Computed values

Formula & System & Theory & Remark & Result \\
\hline
unsupported 8-cation-layer HfO$_{2}$ (110) slab cleaved from the monoclinic P21/c phase & adsorbate density 1 HF/38 Å² on each face & PBEsol on r²SCAN+rVV10 geometries & not checked against measurements; sensitive to the arrangement of H & magnitude of the vacuum-level step across the film 0.00 eV \\
unsupported 8-cation-layer Hf$_{0.5}$Zr$_{0.5}$O$_{2}$ (110) slab cleaved from the monoclinic P21/c phase & alternating Hf and Zr planes, 3 O replaced by NH per 38 Å² cell on each surface & r²SCAN+rVV10 & not checked against measurements; sensitive to the arrangement of H & magnitude of the vacuum-level step across the film 0.01 eV; Δ(E$_{vac}$ − E$_{VBM}$) relative to the bare film (bulk VBM, mean of the two faces) -0.72 eV \\
unsupported 6-cation-layer ZrO$_{2}$ (001) slab cleaved from the monoclinic P21/c phase & adsorbate density 2 HF/27 Å² on each face & PBEsol on r²SCAN+rVV10 geometries & not checked against measurements; sensitive to the arrangement of H & magnitude of the vacuum-level step across the film 0.00 eV \\